V2AlGaO6 (space group R3, No. 146) by SevenNet-0 (machine-learned potential) -> bulk modulus 191 GPa
HfZrTi4N6 (space group C2/m, No. 12) by MACE-MPA-0 (machine-learned potential) -> bulk modulus 253 GPa
HfCoSi (space group F-43m, No. 216) by PBEsol -> bulk modulus 166 GPa
1T-hafnium diselenide by PBE+D3(BJ) -> bulk modulus 37 GPa
Ca2GaSb (space group Amm2, No. 38) by PET-OMAD-S (machine-learned potential) -> bulk modulus 41 GPa
CrMn2GaN (space group Pmm2, No. 25) by PET-OMat-S (machine-learned potential) -> bulk modulus 151 GPa
CrWCN (space group Pmm2) by PBEsol -> bulk modulus 384 GPa
ScGaAl2O6 (space group R3, No. 146) by LDA -> bulk modulus 230 GPa
W2MoN3 (space group Pmn2_1, No. 31) by PET-MAD-S 1.6 (machine-learned potential) -> bulk modulus 321 GPa
WSO6 (space group R-3, No. 148) by PET-MAD-S 1.6 (machine-learned potential) -> bulk modulus 128 GPa
InAlTe2 (space group P-6m2) by PET-OMat-S+D3(BJ) (machine-learned potential) -> bulk modulus 26 GPa
PbSiGe10 (space group P1) by PET-OMat-S (machine-learned potential) -> bulk modulus 46 GPa